Calculated properties

According to strained cells' levels (r²SCAN, without spin-orbit coupling), MgB$_4$ in Pnma has a CBM deformation potential E$_{def}$ of 1.9 eV.